How well do first-principles methods describe 2H-TaSe2?

Band gap. Calculations give 0.00 eV with OFR2, 0.47 eV with HSE06, 0.00 eV with vdW-DF-cx, 0.00 eV with rev-vdW-DF2, 0.00 eV with r2SCAN+D3(BJ), 0.00 eV with optB86b-vdW, 0.00 eV with LDA, 0.00 eV with HSE06+D3(BJ), 0.00 eV with vdW-DF3-opt2, 0.00 eV with LDA (VWN), 0.00 eV with MS-PBEl, 0.24 eV with r²SCAN, 0.00 eV with TM and 0.00 eV with r2SCAN+D3(BJ)-ATM. Measurements give 0 eV (2H, a metal, no gap).